Au5Ga in R32
functional: MACE-MPA-0 (machine-learned potential)
softest optical mode frequency at q = 0 (negative if unstable): 14.15 cm⁻¹

ZrN in P63/mmc, -1% uniaxial strain along [0001]
functional: SevenNet-0 (machine-learned potential)
softest optical mode frequency at q = 0 (negative if unstable): 83.08 cm⁻¹

Al2O3 in R3m, +0.8% uniaxial strain along [0001]
functional: PBE
softest optical mode frequency at q = 0 (negative if unstable): 217.7 cm⁻¹
⟨ε_∞⟩: 3.284
direction-averaged n(0): 1.812
linear birefringence (e-ray index minus o-ray index): -0.030
lab value: unstrained Al2O3 (corundum, R-3c): size of the birefringence = 0.008 (single crystal, visible); unstrained Al2O3 (phase not stated): electronic permittivity = 3.1 (from n squared), refractive index = 1.77 (at 589 nm)

Be2CrCo in Fm-3m
functional: PBEsol
softest optical mode frequency at q = 0 (negative if unstable): 231.6 cm⁻¹

GeSi2N4 in Imma, +0.8% biaxial strain in the (001) plane
functional: PBE
softest optical mode frequency at q = 0 (negative if unstable): 170.4 cm⁻¹

wurtzite GaN, +1% biaxial strain in the (0001) plane
functional: r2SCAN
softest optical mode frequency at q = 0 (negative if unstable): 143.7 cm⁻¹
⟨ε_∞⟩: 5.487
direction-averaged n(0): 2.342
lab value: unstrained GaN (wurtzite, P63mc): electronic permittivity = 5.4, refractive index = 2.4 (at 555 nm, 300 K)

In3AlPSb3 in Pmm2
functional: PET-OMAD-S (machine-learned potential)
softest optical mode frequency at q = 0 (negative if unstable): 37.25 cm⁻¹

BC8 Si
functional: PBEsol
softest optical mode frequency at q = 0 (negative if unstable): 148.3 cm⁻¹

Ge3Si in C2/m
functional: Tersoff (force field)
softest optical mode frequency at q = 0 (negative if unstable): 162.7 cm⁻¹

TiSiO4 in Cmmm, -1.5% biaxial strain in the (001) plane
functional: PET-MAD-S 1.6 (machine-learned potential)
softest optical mode frequency at q = 0 (negative if unstable): 126.7 cm⁻¹

TaNbN2 in Pmma
functional: PET-OMat-S (machine-learned potential)
softest optical mode frequency at q = 0 (negative if unstable): 137.0 cm⁻¹

TaCu in R-3m
functional: EAM (force field)
softest optical mode frequency at q = 0 (negative if unstable): 73.14 cm⁻¹

Ni2AgSn in Fm-3m
functional: MACE-MPA-0 (machine-learned potential)
softest optical mode frequency at q = 0 (negative if unstable): 129.8 cm⁻¹

hexagonal diamond (C)
functional: PET-MAD-S 1.6 (machine-learned potential)
softest optical mode frequency at q = 0 (negative if unstable): 520.4 cm⁻¹

MgCoPCl in I-4m2
functional: MACE-MPA-0 (machine-learned potential)
remark: not the ground state
softest optical mode frequency at q = 0 (negative if unstable): -109.2 cm⁻¹

ZrNbN2 in P4/mmm, +2.4% biaxial strain in the (001) plane
functional: MACE-MPA-0 (machine-learned potential)
softest optical mode frequency at q = 0 (negative if unstable): 29.98 cm⁻¹